Simulation summary

reaction Ru(PhEt)(chd)* → Ru(cyclo[CH2CHCHCHCHCH])(PhEt)* + H* on Ru(0001) precovered with 7.5 CO per nm², 1.59 nm² cell, PhEt: ethylbenzene, chd: 1,3-cyclohexadiene by rev-vdW-DF2 (remark: this method missed its lab check on clean surfaces' barriers) → E_a from the adsorbed reactant 0.66 eV, change in apparent activation energy relative to the clean surface, both measured from the gas phase -0.54 eV
reaction HfCp2Cl2* → HfCp2Cl* + Cl* on Si-terminated HfSi(210) (axes b < c < a) by optB88-vdW//rev-vdW-DF2 (remark: the same calculation in rev-vdW-DF2 missed its lab check; the top lies below the separated reactants or products) → E_a from the adsorbed reactant 0.09 eV, TS energy vs. gas-phase reactant -1.98 eV
cyclo[C(CHC)CHCHCHCH]* ⟶ cyclo[C(CHC)CCHCHCH]* + H* on Ni2Al3(10-11) with Al termination by r2SCAN+rVV10//rev-vdW-DF2 (remark: the same calculation in rev-vdW-DF2 missed its lab check) → E_a from the adsorbed reactant 1.52 eV
surface reaction HCOOH_ads → CHOH_ads + O_ads on Ir(211) with 12.8 × 10¹⁴ cm⁻² of preadsorbed F, cell cross-section 1.09 nm^2 by rev-vdW-DF2 (remark: this method missed its lab check on clean surfaces' barriers; the layer rearranges into a higher form than its reference, and a lower one may exist; the barrier may be too low, as DFT didn't follow the whole path) → E_a from the adsorbed reactant 2.41 eV, reverse activation barrier from the separately adsorbed products 1.84 eV, TS energy vs. gas-phase reactant 1.26 eV, change in apparent activation energy relative to the clean surface, both measured from the gas phase 1.73 eV
dissociation of adsorbed CHCHNH into adsorbed CHCHN and H on the Co/Si-terminated CoSi2(110) surface by optB88-vdW//rev-vdW-DF2 (remark: the same calculation in rev-vdW-DF2 missed its lab check) → E_a from the adsorbed reactant 1.47 eV
elementary step Hf(HI)NI* → HfNI* + HI* on HfN(100) with mixed Hf/N termination by r2SCAN+rVV10//rev-vdW-DF2 (remark: the same calculation in rev-vdW-DF2 missed its lab check; a lower path, on which other bonds change too, may exist; freeing the products takes more than this barrier; the saddle is mainly another motion than the bond's breaking; a reactant or product has no intact minimum) → E_a from the adsorbed reactant 0.32 eV
the reaction Rh(hfac)(CO)2* → Rh(CF3C(O)CC(CF3)O)(CO)2* + H* on Rh(211) precovered with 5.6 Al per nm², 1.78 nm² cell, hfac: hexafluoroacetylacetonate by optB88-vdW//rev-vdW-DF2 (remark: the same calculation in rev-vdW-DF2 missed its lab check on clean surfaces' barriers; it may split as it lands; the barrier may be too low, as DFT didn't follow the whole path) → E_a from the adsorbed reactant 2.34 eV
reaction Ru(tmm)(CO)2* → Ru(tmm)(CO)* + CO* on Al/Ru-terminated RuAl(110), tmm: trimethylenemethane by RPBE//rev-vdW-DF2 → E_a from the adsorbed reactant 0.23 eV